Simulation summary

1. NiPd₂Te₂ [Ibam], compare: mixture: BEEF-vdW against the same mixture relaxed again BEEF-vdW energy relative to the mixture of competing phases 1 meV per atom
2. Sc₄SeS₃ [Cmmm]: DFT (LDA) V/N 17.2 Å^3/atom